Calculated properties

With r²SCAN, we obtain for Ga2B (P2/m) a net moment of 0.00 μB/atom.

Calculations on AgCuFeCrO4 (Pmc2_1) with r2SCAN+U yield a net moment of 0.00 μB/atom.

With r2SCAN+rVV10, we obtain for Ag5S3 (P1) a net moment of 0.00 μB/atom.

With r²SCAN, we obtain for Al2Ge (P-4m2) a net moment of 0.00 μB/atom.

Calculations on NiPtS2 (P4_2/m) with r2SCAN+rVV10 yield a net moment of 0.00 μB/atom.

With r²SCAN, we obtain for AlPO4 (P2_1/c) a net moment of 0.00 μB/atom.

Calculations on WMoO2Cl4 (C2/m) with r2SCAN+U+rVV10 yield a net moment of 0.00 μB/atom.

With r²SCAN, we obtain for CuNb2Te4 (Pm) a net moment of 0.00 μB/atom.

Calculations on GeSi2N4 (R-3m) with r²SCAN yield a net moment of 0.00 μB/atom.

Calculations on GaSi3 (Pmna) with r²SCAN yield a net moment of 0.00 μB/atom.

With r²SCAN, we obtain for AlVO4 (P-1) a net moment of 0.00 μB/atom.

With r²SCAN, we obtain for Zr6SnSi2 (P4/ncc) a net moment of 0.00 μB/atom.

With r²SCAN, we obtain for Ta4Ge (Pmn2_1) a net moment of 0.00 μB/atom.

With r²SCAN, we obtain for SrNiPd4 (P-6m2) (remark: the magnetic order is undecided) a net moment of 0.00 μB/atom.

With GGA-PBEsol, we obtain for ReN2 (P21/c) a net moment of 0.00 μB/atom.

With r²SCAN, we obtain for CuBS2 (Pmc2_1) a net moment of 0.00 μB/atom.

With r²SCAN, we obtain for Sr2NbMoO6 (P2_1/c) a net moment of 0.00 μB/atom.

With r2SCAN+rVV10, we obtain for Mn2Rh2S5 (R3m) (remark: the magnetic order is undecided) a net moment of 0.01 μB/atom.

With r2SCAN+U+rVV10, we obtain for PbMnO3 (Fd-3m) a net moment of 0.55 μB/atom.

With r2SCAN+rVV10, we obtain for NiAuTe (Cm) a net moment of 0.00 μB/atom.

Calculations on Be3N2 (Ia-3d) with r²SCAN yield a net moment of 0.00 μB/atom.

Calculations on TiV6CrRu8 (Pm-3m) with r²SCAN yield a net moment of 0.42 μB/atom.

With r²SCAN, we obtain for Co3WN5 (P3m1) (remark: the magnetic order is undecided) a net moment of 0.04 μB/atom.

Calculations on Y2MnBBi (Cmcm) with r2SCAN+rVV10 yield a net moment of 0.00 μB/atom.